ordered Ba0.5Sr0.5Al2O4 (space group P1, No. 1) was studied in rigid-ion Morse (force field) (remark: doubtful: the cell and its end members may not have kept one structure), where its excess enthalpy over a mechanical mixture of C2 SrAl2O4 and C2 BaAl2O4 equals 3.373 meV/atom.